Computed values

Within DFT (r2SCAN), a neutral Zr monovacancy (VZr) (site 3 of 4) in monoclinic hafnium zirconium titanium nitride (Hf₃Zr₄TiN₈) in Cm (48-atom cell) is found to have a density of states within about 0.4 eV of the Fermi energy of 0.299 states/eV per atom.
Within BEEF-vdW, a neutral Ta vacancy (next to 2 Au and 12 Ta) in Ta3Au2 in I4/mmm (25-atom cell) is found to have a density of states within about 0.4 eV of the Fermi energy of 0.625 states/eV per atom.
A neutral Mg antisite on the Ti site (MgTi) in rhombohedral magnesium titanium aluminum sulfide (Mg₂Ti₃AlS₈) in R3̄m (28-atom cell) was studied in DFT (r2SCAN), where its density of states within about 0.4 eV of the Fermi energy equals 0.316 states/eV per atom, its electron spin polarization in an energy window around E_F equals 91.37 %, its net magnetic moment of the simulation cell (spin only) equals 4 μB and its largest on-site spin moment equals 0.739 μB.
orthorhombic titanium boride (TiB) in Pnma was studied in r2SCAN+rVV10, where its density of states within about 0.4 eV of the Fermi energy equals 0.486 states/eV per atom.
cubic Ta-Ru-Cu compound TaRuCu₄ in F4̄3m was studied in DFT-PBEsol, where its density of states within about 0.4 eV of the Fermi energy equals 0.617 states/eV per atom.
Within BEEF-vdW, Pt substituting for Pd (PtPd) in orthorhombic magnesium palladium nickel oxide (MgPdNiO₄) in Imma (1 in 4) is found to have a density of states within about 0.4 eV of the Fermi energy of 0.284 states/eV per atom, an electron spin polarization in an energy window around E_F of 33.26 %, a net magnetic moment of the simulation cell (spin only) of 7.601 μB and a largest on-site spin moment of 1.490 μB.
LaY2AlC in P4/mmm was studied in HSE12s, where its density of states within about 0.4 eV of the Fermi energy equals 0.347 states/eV per atom.
Within hybrid DFT (HSE06), Cd substituting for In (6-fold site) in In3S4 in I41/amd (1 in 12) is found to have a density of states within about 0.4 eV of the Fermi energy of 0.242 states/eV per atom.
Within DFT-PBEsol, a neutral Ca antisite on the Sn site (CaSn) in cubic Ca-La-In-Sn compound CaLaInSn in F4̄3m (32-atom cell) is found to have a density of states within about 0.4 eV of the Fermi energy of 0.695 states/eV per atom.
Within HSEsol, Cu2Sb-type MnAlGe in P4/nmm is found to have a density of states within about 0.4 eV of the Fermi energy of 0.313 states/eV per atom, an electron spin polarization in an energy window around E_F of -34.02 % and a largest on-site spin moment of 3.473 μB. In experiments on it, the ordered moment is 1.7 μB (Cu2Sb type, for Mn, M(I) site).
Cu substituting for Pt in SrPt2GaAl in I-4m2 (1 in 10) was studied in TM, where its density of states within about 0.4 eV of the Fermi energy equals 0.469 states/eV per atom.
Within DFT-PBEsol, Ga substituting for Pt in Sc4Pt2PdCu in R-3m (1 in 8) is found to have a density of states within about 0.4 eV of the Fermi energy of 0.658 states/eV per atom.